compound, symmetry, system, functional, energy of formation [eV per atom]
Ni5SbTe2, I4/mmm, -, r2SCAN+rVV10, -0.18
TiInB, "Cm, #8", -, r²SCAN, -0.64
Sr6Zn2As2Se5, R-3m, -, r2SCAN+rVV10, -1.85
ScRh3Ge2, "P6mm, #183", -, r²SCAN, -0.71
RbK2In3O6, "P-3m1, #164", -, r²SCAN, -1.79
BaNd18Te21, P-62m, -, r2SCAN+rVV10, -1.71
Cu2Ti5O11, "P-1, #2", no spin, r2SCAN+U, -2.77
Co3AuGa2, "Pmma, #51", -, r²SCAN, 0.00
FeNiPt2, "P4/mmm, #123", -, r²SCAN, -0.30
Hg2Cd2TeS3, "Cmm2, #35", -, r2SCAN+rVV10, -0.42
hexagonal RbZnF3, P63/mmc, -, r²SCAN, -2.81
Ni7Ir2Al8Si2, "R-3m, #166", -, r²SCAN, -0.67
Na2La2Ti3O10, I4/mmm, -, r²SCAN, -3.29
In15B2As15S62F2, "P1, #1", -, r2SCAN+rVV10, -0.35
Ag5Bi4Se4S5, I4/mmm, -, r2SCAN+rVV10, -0.24
Pr2SeS2, "I-42d, #122", -, HSE06+D3, -2.35